First-principles data

* α-cristobalite SiO2(101) with 4.9 single silanols per nm², band of the bend of CH bonded to two C and Hf (mixed with the C-C stretch of CH bonded to two C and Hf; umbrella of CH3 bonded to N; the highest in wavenumber of 6 such; 3 modes per cell) at the reacting site before the step O-Hf(C5H5)(NMe2)(OH)* + H2O → O-Hf(C5H5)(OH)2* + HNMe2 (earlier: HfCp(NMe2)3 binds at O-H and loses NMe2 as HNMe2, then H2O replaces the grafted group's NMe2 with OH, releasing HNMe2), 1.6 nm² cell: r2SCAN+rVV10 (remark: such values missed their lab check in r2SCAN+rVV10) intensity-weighted mean harmonic frequency 1462 cm-1, vibrational wavenumber in the harmonic approximation with hydrogen exchanged for deuterium 1295 cm-1